Computed values

Q: What does MACE-MPA-0 (machine-learned potential) give for SnGe3HfSiN8 [Pm] (+1.5% uniaxial strain along [100], other dimensions held)?
A: The energy relative to the unstrained cell is 1.311 meV/atom and the uniaxial stress, positive in tension is 2.110 GPa.

Q: What does PET-OMAD-S (machine-learned potential) give for Ba2ZrTiO6 (barium zirconium titanium oxide) [Amm2] ((001) plane strained biaxially by +3%)?
A: The energy relative to the unstrained cell is 21.36 meV/atom and the mean in-plane stress, positive in tension is 7.862 GPa.

Task: estimate the PBE result for ordered Mg0.25Cd0.75S [Amm2] (-4.5% [001] uniaxial strain, lateral dimensions fixed).
Answer: energy relative to the unstrained cell 11.75 meV/atom and uniaxial stress, positive in tension -3.157 GPa

Q: What does LDA give for SnSi4Ge5 [I-4m2] (+1% uniaxial strain along [110], other dimensions held)?
A: The energy relative to the unstrained cell is 0.913 meV/atom and the uniaxial stress, positive in tension is 1.338 GPa.

Q: What does EAM (force field) give for intermetallic MgAg [R-3m] ((0001) plane strained biaxially by -3%) (remark: doubtful: it relaxed to a cell whose proportions differ from the given one's by over 8%)?
A: The energy relative to the unstrained cell is 16.41 meV/atom and the mean in-plane stress, positive in tension is -4.952 GPa.

Q: What does r2SCAN give for LuNbO4 [P2/c] (+1.5% biaxial strain in the (001) plane, other dimensions held)?
A: The energy relative to the unstrained cell is 5.182 meV/atom and the mean in-plane stress, positive in tension is 5.210 GPa.

Q: What does GFN1-xTB (tight binding) give for InAl2P3 (indium aluminum phosphide) [Pmm2] ((010) plane strained biaxially by -3.6%)?
A: The energy relative to the unstrained cell is 23.86 meV/atom and the mean in-plane stress, positive in tension is -4.687 GPa.

Task: estimate the LDA result for CsRbSnF6 (cesium rubidium tin fluoride) [P3m1] (ε_biax = +2% in the (10-10) plane, all other strains zero).
Answer: energy relative to the unstrained cell 3.763 meV/atom and mean in-plane stress, positive in tension 1.776 GPa

Task: estimate the r2SCAN result for Ti3MoN2 (titanium molybdenum nitride) [Imm2] ((100) plane strained biaxially by -2%).
Answer: energy relative to the unstrained cell 6.746 meV/atom and mean in-plane stress, positive in tension -4.317 GPa

Task: estimate the PBE result for BaPbSn2O6 [I-42m] (+1.5% biaxial strain in the (001) plane).
Answer: energy relative to the unstrained cell 4.306 meV/atom and mean in-plane stress, positive in tension 3.365 GPa

Task: estimate the PBE result for TiSO5 [Pnma] ((100) plane strained biaxially by -1.6%).
Answer: energy relative to the unstrained cell 4.122 meV/atom and mean in-plane stress, positive in tension -2.698 GPa

Q: What does PET-OMAD-S (machine-learned potential) give for Ba2HfPbO6 (barium hafnium lead oxide) [P4/mmm] ((001) plane strained biaxially by +0.75%)?
A: The energy relative to the unstrained cell is 1.538 meV/atom and the mean in-plane stress, positive in tension is 2.154 GPa.

Task: estimate the PBEsol result for GeHf2O6 [C222] ((100) plane strained biaxially by +0.5%).
Answer: energy relative to the unstrained cell 0.271 meV/atom and mean in-plane stress, positive in tension 0.405 GPa

Q: What does MACE-MPA-0 (machine-learned potential) give for VSe (vanadium selenide) [Cmcm] ((001) plane strained biaxially by +3%) (remark: doubtful: it relaxed to a cell whose proportions differ from the given one's by over 8%)?
A: The energy relative to the unstrained cell is 7.458 meV/atom and the mean in-plane stress, positive in tension is 2.197 GPa.

Q: What does PET-OMat-S (machine-learned potential) give for PtSi5C5Sn [P3m1] (uniaxial strain ∥ [1-100]: +0.8%)?
A: The energy relative to the unstrained cell is 0.684 meV/atom and the uniaxial stress, positive in tension is 2.233 GPa.

Task: estimate the GFN1-xTB (tight binding) result for InGa3N3Sb [Pmm2] (-0.8% uniaxial strain along [100]).
Answer: energy relative to the unstrained cell 0.197 meV/atom and uniaxial stress, positive in tension -0.715 GPa